Fe10AlGa5 [Immm] by PET-OMat-S (machine-learned potential) => volume per atom 12.5 Å³ per atom
orthorhombic Al2Co6Fe3In [Immm], -2.25% [100] uniaxial strain by SevenNet-0 (machine-learned potential) => volume per atom 12.1 Å³ per atom
tetragonal Ca6O2SiSn [P4/mmm] by PBEsol+D3 => volume per atom 20.6 Å³ per atom
orthorhombic HfPbRh [Pnma], +0.75% [100] uniaxial strain by r2SCAN => volume per atom 20.3 Å³ per atom
rhombohedral Br6OsTl [R-3m], -0.75% [11-20] uniaxial strain by r2SCAN => volume per atom 32.1 Å³ per atom
tetragonal AgAl3Fe2 [P4/mmm] by MACE-MPA-0 (machine-learned potential) => volume per atom 13.1 Å³ per atom
tetragonal Co2CuNb3 [P4/mmm] by MACE-MPA-0 (machine-learned potential) => volume per atom 14.6 Å³ per atom
monoclinic PtSe6Sn2 [C2/m], biaxially strained by -2% in the (001) plane by rev-vdW-DF2 => volume per atom 23.8 Å³ per atom